DFT results

When a pair of B20-CoSi(001) leads joined through 15.6 × 10¹⁴ atoms cm⁻² of oxygen (stack order bottom → top, close-packed rows ∥) is calculated with r2SCAN + Landauer transport (remark: this method missed its lab check on sharp joins of pure metals; an idealized interface; sensitive to the cell, as the crystal has few channels; a lower structure may exist), the spin-up channel area-specific resistance is 349 fΩ m² and the specific resistance for spin-down electrons is 31400 fΩ m².
We ran r²SCAN on an ordered alloy with Zn substituting for 1 of 8 Ga atoms in gallium arsenide (F-43m) (neutral Ga7ZnAs8 supercell, space group F-43m, (111)[11-2] shear, all other stress components relaxed) and found that its strain perpendicular to the slip plane at a shear strain of 1.4% is 0.0 %, its strain perpendicular to the slip plane at a shear strain of 3.5% is 0.0 %, its strain perpendicular to the slip plane at a shear strain of 7% is -0.1 %, its strain perpendicular to the slip plane at a shear strain of 10.5% is -0.1 %, its strain perpendicular to the slip plane at a shear strain of 14% is -0.2 % and its strain perpendicular to the slip plane at a shear strain of 17.5% is -0.2 %.
When gaseous SiCl4(PH3) is calculated with PBE0-D3(BJ), the molecular dipole moment is 0.58 D, the E_HOMO is -7.86 eV, the computed HOMO–LUMO gap is 7.01 eV, the E_ZPE is 84.0 kJ/mol, the entropy at 298 K and standard pressure is 461 J/(mol K) and the calculated harmonic wavenumber of the strongest IR absorption band is 616 cm⁻¹.
We ran HSE06 on r2SCAN geometries on a Ga atom (bonded to 4 O; 3.53 Å from the defect) at interstitial H (charge -1; as H on metal; nearest metals Zn at 1.7 Å, Zn at 1.8 Å, Ga at 2.2 Å, Zn at 2.9 Å and Zn at 3.1 Å) in amorphous In-Ga-Zn oxide (In:Ga:Zn = 1:1:2) (remark: such values missed their lab check; a learned potential made the glass; usually not the lowest form at this charge; includes a lasting rearrangement of the glass) and found that its ⁷¹Ga C_Q is 24.0 MHz.